Simulation summary

Formula, Symmetry, Functional, Result
HfAs, No. 63, r2SCAN, volume 19 Å³/atom
Zn3Mo2O9, P21/m, r2SCAN, static dielectric constant 9